With r2SCAN+rVV10, we obtain for (diethylamino)trimethylsilane adsorbed on pristine TiN(100) (cell footprint 1.16 nm²) (remark: not checked against measurements) a molecular E_ads, negative for exothermic adsorption of -1.01 eV.
With r2SCAN+rVV10, we obtain for a Pca2_1 Hf0.5Zr0.5O2(111) ferroelectric capacitor with Rh(111) electrodes under short-circuit boundary conditions (thickness = 8 cation planes, ordered alloy configuration, misfit strain applied to the fcc Rh electrodes, abrupt interfaces and a single domain assumed, polarization w.r.t. nonpolar cubic fluorite) (remark: this method missed its lab check; includes any change in the interface's bonding) an electron barrier with polarization pointing away from the electrode minus that with it pointing toward the electrode of -0.11 eV, a thick-film-scaled change in the interfacial barrier E_C − E_F on ferroelectric switching (P away from minus toward the electrode) of -0.11 eV and an effective interfacial screening length of -0.015 Å.
With LDA + Kubo-Greenwood on PBEsol geometries, we obtain for vacancies created by randomly removing Co atoms in cobalt aluminide (Pm-3m) (12% of Co sites, equivalent to 6.1 per 100 total lattice sites, no thermal vibrations, isotropic average) (remark: not checked against measurements; over 15% unsure, as the sampled cells differ) a ρ_res of 75.0 micro-ohm cm and a concentration-normalised residual resistivity of the defects of 12 μΩ cm per % of sites.
Calculations on an oxygen interstitial defect (O_i) in titanium aluminide (P4/mmm) (P_H2O = P_H2 = 1 bar, solid solution only, compounds not considered) with PBEsol on rescaled r2SCAN geometries (remark: not checked against measurements; run without spin, though r2SCAN would give the crystal moments; beyond the dilute limit, so only a formal value) yield a log10 of the oxygen solubility (atoms per host atom) at 100 °C of 15.0, a log10 of the oxygen solubility (atoms per host atom) at 400 °C of 7.4 and a log10 of the oxygen solubility (atoms per host atom) at 800 °C of 4.0.